Computed values

- incoming I atom adsorbed on Ru(0001) with 11.8 F per nm² already on the surface, 1.02 nm² of surface per periodic cell: optB88-vdW//rev-vdW-DF2 (remark: the same calculation in rev-vdW-DF2 missed its lab check on clean surfaces) adsorption energy (negative values indicate binding) -2.39 eV, ΔE_ads relative to the clean surface (positive = weaker adsorption) 1.22 eV
- bare wurtzite ZnO(10-10), ordered monolayer of the carboxylic acid C9H18O2 (R-COOH → RCOO* + H*, R = octyl, H* on a surface anion), 2.98 molecules per nm², 1 per cell: optB88-vdW on rev-vdW-DF2 geometries (remark: not checked against measurements) energy of reaction per attached molecule starting from the unfunctionalised substrate and the gas (negative if downhill) -3.29 eV
- (100) facet of AgCl, reaction Ag(CO)* + CO(g) → Ag(CO)2* at a top Ag atom (originally bonded to 4 Cl), simulation cell with a 1.81 nm² cross-section parallel to the surface: ωB97M-V//r²SCAN+rVV10 (remark: not checked against measurements; a state may be metastable; the whole slab distorted, so it may not be the real surface) ligand-uptake reaction energy 0.11 eV
- B/P co-doped amorphous silica (3 B and 2 P per 14 Si, Si28B6P4O75 supercell), reaction B-O + H2S → B-SH + H-O of one molecule with one B-O bond, lowest identified by screening such bonds: PBE0-D3(BJ) on r²SCAN+rVV10 geometries (remark: barely checked against measurements; the glass is a bond-switching model; probably about 0.2 eV too low, to judge by coupled cluster on molecules; the attacked bond doesn't fully break; a higher saddle may lie on the way) energy of the transition state with respect to the separated reactants (free molecule and glass) 1.00 eV
- V_As–F complex near the interface of Al2O3 with As-terminated GaAs(001), 0.7 Å inside the GaAs from interface 1, where its top As-terminated (001) surface meets Al2O3: HISS (remark: one site in one model; a metastable level in HSE06; its depth differs with its charge; the same calculation in HSE06 missed its lab check) +2/+1 trap level above the GaAs valence band edge 0.77 eV
- tetragonal (P42/nmc) ZrO2 doped with 12.5 at.% Ti (cation basis), coherent with the (111) plane of the polar phase at +2% biaxial strain, in its own most stable orientation, one SQS supercell (Zr28Ti4O64): HSE06 on r²SCAN+rVV10 geometries (remark: the same calculation in r2SCAN+rVV10 missed its lab check; the polar phase is strongly distorted; the tetragonal cell is distorted, and is tetragonal only on average) energy relative to the polar o-phase (Pca2_1) film 1.0 meV per formula unit
- O interstitial in amorphous In-Ga-Zn-O (In:Ga:Zn = 5:1:6), averaged over sites: HSE06 + transition-state theory with r²SCAN prefactors (remark: a learned potential made the glass; not checked against measurements; it may sooner change its charge at most sites; a lower hop is often missed) log10 k_hop, O-O bond passing to a different O pair via the lowest barrier, k in s⁻¹, q = 0, 100 °C -6.4, log10 k_hop, O-O bond passing to a different O pair via the lowest barrier, k in s⁻¹, q = 0, 250 °C -0.8, log10 k_hop, O-O bond passing to a different O pair via the lowest barrier, k in s⁻¹, q = 0, 400 °C 2.3
- germanium (Ge), substitutional Pt atom (Pt_{Ge}), at the measured lattice, charge -1, spin 1/2, about Cs symmetry, nucleus: Ge with 4 Ge at 2.45 to 2.49 Å, 3.85 Å from the atom with the most spin, mean of 2 alike: PBEsol on HSE06 geometries (remark: not a gapped ground state in this method; sensitive to the k-mesh) Voronoi spin population of the atom 0.011 electrons
- amorphous indium gallium zinc oxide with an atomic ratio of In:Ga:Zn = 4:1:1, O atom (bonded to 2 In, 1 Ga and 1 Zn; 2.82 Å from the defect) at interstitial H (charge -1; as a hydroxyl; nearest metals In at 2.6 Å, In at 2.7 Å, In at 2.8 Å, Zn at 3.2 Å and In at 3.2 Å): LAK on r²SCAN geometries (remark: such values missed their lab check; a learned potential made the glass; it may ionize in a larger cell; metals trap two of the electrons, and in HSE06 such forms are almost never as stable as charge +1) oxygen-17 quadrupolar coupling C_Q 2.46 MHz
- hydroxylated monoclinic HfO2(-111), with 2.3 terminal OH and 2.3 bridging OH per nm², reaction O-H* + GeBr4 → O-GeBr3* + HBr (first ligand exchange), 1.31 nm² cell: r²SCAN+rVV10 (remark: other bonds change too) Ge–O interatomic distance for the new bond in the product structure 1.70 Å
- zinc-blende ZnS(110) with H2S at 1:1 to the top-layer Zn, one third of it dissociated into SH and H, etch step *Zn + *SH + HCl(g) + H2O(g) → *Zn-Cl + H2O(g) + H2S(g) (HCl turning SH into H2S, with H2O as the proton's relay), simulation cell with a 1.22 nm² cross-section parallel to the surface: rev-vdW-DF2//r²SCAN+rVV10 (remark: not checked against measurements; the reference surface relaxed to a lower form) co-adsorption energy of both molecules before reaction (negative if bound) -0.68 eV, ΔE_r from isolated reactants to desorbed products -0.35 eV, energy of the separated products relative to the separated reactants, at the most favourable site found -0.36 eV, energy change from the separated reactants to the products as adsorbed, desorption not included -0.30 eV
- hydroxylated m-ZrO2(-111) with 4.5 bridging OH groups per nm², reaction O-H* + SiH2Cl2 → O-SiH2Cl* + HCl (first ligand exchange), cell cross-section 1.33 nm² parallel to the surface: ωB97M-V//r²SCAN+rVV10 (remark: not checked against measurements) adsorption energy of the reactant before it reacts (negative values mean binding) -1.90 eV, reaction energy after desorption of the gaseous product, relative to the separated reactants -1.06 eV
- gaseous NbCl3F2: ωB97X-D3(BJ) dipole moment μ 0.01 D
- Si_2O≡Si dangling bond near the Si(001)/Al2O3 interface, 0.6 Å into the Si from interface 1, the upper (001) face of Si against Al2O3, total charge 0, reaction: among the atoms of Si-H + HCl, a step that breaks Si-H and O-H and forms Si-Cl, Al-O and H-H: r²SCAN + harmonic transition-state theory (remark: one path at one site in one model; a more direct path may be much lower; only H's modes are counted; no tunnelling; not checked against measurements) factor by which the forward reaction is faster with hydrogen than with deuterium at 125 °C 2.3, factor by which the forward reaction is faster with hydrogen than with deuterium at 400 °C 1.8
- bare Ta(110), Si atom (in H2Si2; bonded to H and Si, and to 4 Ta of the surface; one of 2 alike) of reacted Si2H6 (split into H2Si2 (on Ta) and 4 × H (on Ta)), coverage 0.81 per nm²: RPBE ΔSCF on r²SCAN+rVV10 geometries (remark: not checked against measurements; other products may be lower) vacuum-referenced Si 2p3/2 binding-energy shift (work function of the adsorbate-free surface added) vs. gas-phase Si2H6 (Si bonded to 3 H and Si) -3.11 eV
- single HfS2 sheet placed on a single polar sheet of CuInP2Se6, √3×√3/1×1 supercell, twist angle 30°, polar layer strained to match, its polarization pointing away from HfS2, which is on its Cu-free side: rev-vdW-DF2 (remark: not checked against measurements) electrostatic potential difference (top vacuum minus bottom vacuum) -0.434 V